Calculated properties

[r²SCAN+U] rubidium nickel palladium oxide (Rb2NiPd2O6) (C2/m, no. 12): nearest neighbours (Pd–O) = 2.03 Å, nearest neighbours (Ni–O) = 2.08 Å, nearest neighbours (Rb–O) = 2.79 Å
[DFT (r2SCAN)] Ti3Ag4 (I4/mmm): nearest neighbours (Ti–Ag) = 2.79 Å
[r²SCAN+U+rVV10] thallium iron bromide (Tl5FeBr8) (I-4, no. 82): nearest neighbours (Fe–Br) = 2.37 Å, nearest neighbours (Tl–Br) = 3.07 Å
[DFT (r2SCAN)] Ti6TaNb2 intermetallic (Ibam, no. 72): nearest neighbours (Nb–Nb) = 2.73 Å, nearest neighbours (Ti–Ti) = 2.74 Å, nearest neighbours (Ti–Ta) = 2.79 Å
[DFT (r2SCAN)] yttrium manganese silicide (YMnSi2) (Cmcm, no. 63): nearest neighbours (Si–Si) = 2.32 Å, nearest neighbours (Mn–Si) = 2.37 Å, nearest neighbours (Y–Si) = 3.00 Å
[r²SCAN+U] FeMgO14P4V (P1, no. 1): nearest neighbours (P–O) = 1.49 Å, nearest neighbours (Fe–O) = 1.89 Å, nearest neighbours (V–O) = 1.94 Å, nearest neighbours (Mg–O) = 1.97 Å
[r²SCAN+rVV10] mercury indium neptunium chloride (HgIn2NpCl6) (R3, no. 146): nearest neighbours (Np–Cl) = 2.61 Å, nearest neighbours (In–Cl) = 3.00 Å, nearest neighbours (Hg–In) = 3.38 Å
[DFT (r2SCAN)] B2Cu2Ni5Si (P4/mbm, no. 127): nearest neighbours (Ni–B) = 2.00 Å, nearest neighbours (Ni–Si) = 2.34 Å, nearest neighbours (Cu–B) = 2.35 Å
[DFT (r2SCAN)] Ti2Ni2RhIrAl2 (P-4m2): nearest neighbours (Ni–Al) = 2.59 Å, nearest neighbours (Rh–Al) = 2.59 Å, nearest neighbours (Ti–Ni) = 2.59 Å, nearest neighbours (Ti–Ir) = 2.60 Å
[r²SCAN+U] Cu3GeBr2F6 (C2/m): nearest neighbours (Ge–F) = 1.80 Å, nearest neighbours (Cu–F) = 2.18 Å, nearest neighbours (Cu–Br) = 2.34 Å
[DFT (r2SCAN)] lanthanum cobalt silicide (La3Co2Si2) (Pbcm, no. 57): nearest neighbours (Co–Si) = 2.42 Å, nearest neighbours (La–Co) = 2.71 Å, nearest neighbours (La–Si) = 2.95 Å
[r²SCAN+rVV10] BrCl5Cs2Os (I4mm, no. 107): nearest neighbours (Os–Cl) = 2.34 Å, nearest neighbours (Os–Br) = 2.50 Å, nearest neighbours (Cs–Cl) = 3.61 Å
[DFT (r2SCAN)] O6PSr3 (Cmc2_1, no. 36): nearest neighbours (P–O) = 1.55 Å, nearest neighbours (Sr–O) = 2.36 Å
[DFT (r2SCAN)] Ba4GaNbO8 (P21/c): nearest neighbours (Ga–O) = 1.83 Å, nearest neighbours (Nb–O) = 1.90 Å, nearest neighbours (Ba–O) = 2.52 Å
[DFT (r2SCAN)] RhPd12Pt3 (P4/mmm): nearest neighbours (Pd–Pd) = 2.74 Å, nearest neighbours (Rh–Pd) = 2.74 Å, nearest neighbours (Pd–Pt) = 2.76 Å
[r²SCAN+rVV10] PtBi2Te (Pnma): nearest neighbours (Pt–Te) = 2.69 Å, nearest neighbours (Pt–Bi) = 2.85 Å
[r²SCAN+U+rVV10] Fe2AsI8 (Cm): nearest neighbours (Fe–I) = 2.51 Å, nearest neighbours (As–I) = 2.77 Å
[r²SCAN+rVV10] Cs4H2BrCl (P2/m): nearest neighbours (Cs–H) = 3.18 Å, nearest neighbours (Cs–Cl) = 3.46 Å, nearest neighbours (Cs–Br) = 3.53 Å
[DFT (r2SCAN)] Al6B3H4Mg3NaO31Si6 (R3m, no. 160): nearest neighbours (H–O) = 0.95 Å, nearest neighbours (B–O) = 1.35 Å, nearest neighbours (Si–O) = 1.60 Å, nearest neighbours (Al–O) = 1.85 Å, nearest neighbours (Mg–O) = 2.03 Å, nearest neighbours (Na–O) = 2.33 Å
[r²SCAN+rVV10] francium cerium gold telluride (FrCeAuTe3) (Cmcm, no. 63): nearest neighbours (Au–Te) = 2.74 Å, nearest neighbours (Ce–Te) = 3.06 Å, nearest neighbours (Fr–Te) = 3.86 Å
[DFT (r2SCAN)] MnFe2Co (I4/mmm): nearest neighbours (Fe–Fe) = 2.54 Å, nearest neighbours (Mn–Co) = 2.54 Å
[r²SCAN+rVV10] strontium lanthanum antimonide (SrLa2Sb2) (P4/mbm, no. 127): nearest neighbours (La–Sb) = 3.29 Å, nearest neighbours (Sr–Sb) = 3.33 Å
[DFT (r2SCAN)] calcium copper silicide (Ca2Cu3Si) (P6_3/mmc, no. 194): nearest neighbours (Cu–Si) = 2.56 Å, nearest neighbours (Ca–Cu) = 2.98 Å
[r²SCAN+rVV10] antimony trichloride difluoride (SbCl3F2) (I4, no. 79): nearest neighbours (Sb–F) = 1.88 Å, nearest neighbours (Sb–Cl) = 2.29 Å